Simulation summary

Formula; Case; Theory; Remark; Result
hydroxylated α-quartz SiO2(0001) (9.7 geminal OH/nm²); "C atom (in C3H10N, which has no bond to the surface; bonded to 2 H, N and C) of reacted HNEtMe (turned into C3H10N (with H from the slab, with no bond to the surface)), θ = 0.70 nm⁻²"; r2SCAN ΔSCF on r2SCAN+rVV10 geometries; "its lab check passed, but had no case like this; other products may be lower"; core-level C 1s binding energy (from the vacuum level of the adsorbate-free surface, calibrated to one measured line) 292.51 eV
bare (100)-oriented silicon surface with asymmetric dimers in a primitive (2×2) pattern; "C atom (bonded to H, 2 C and Co; one of 4 alike) of intact adsorbed CoCp(CO)2, θ = 0.85 nm⁻²"; r2SCAN ΔSCF on r2SCAN+rVV10 geometries; "its lab check passed, but had no case like this; partly dissociated, with a bond stretched by over 18%; less sure, as electrons probably drifted into a level that the hole pulls down"; core-level C 1s binding energy (from the vacuum level of the adsorbate-free surface, calibrated to one measured line) 289.52 eV
clean NiSi(010) (Pnma setting, b the shortest axis); C atom (bonded to H and 2 C, and to Ni of the surface) of intact adsorbed acetylacetone (enol), θ = 0.89 nm⁻²; PBEsol ΔSCF on r2SCAN+rVV10 geometries; "its lab check passed, but had no case like this; the thin slab distorts; the surface is metastable, as it has a lower form"; core-level C 1s binding energy (from the Fermi level, calibrated to one measured line) 284.79 eV
bare RuAl(110); "C atom (in C11H22HfN3; bonded to H and 2 C, and to Ru of the surface; one of 2 alike) of reacted HfCp(NMe2)3 (split into C11H22HfN3 (on Al and Ru) and H (on Ru)), coverage 1.00 per nm²"; r2SCAN ΔSCF on r2SCAN+rVV10 geometries; "its lab check passed, but had no case like this; other products may be lower"; core-level C 1s binding energy (from the Fermi level, calibrated to one measured line) 283.95 eV